Simulation summary

compound & symmetry & case & method & result & lab value \\
\hline
MgCd2Zn3O6 & #8 & - & r2SCAN & formation energy per atom -1.70 eV per atom & - \\
tungsten trioxide & #113 & +0.5% uniaxial strain along [110] & r2SCAN+SOC & theoretical minimum direct band gap 1.610 eV & unstrained WO3 (P21/c): smallest direct gap 3.5 eV (direct optical gap, photoelectrochemical) \\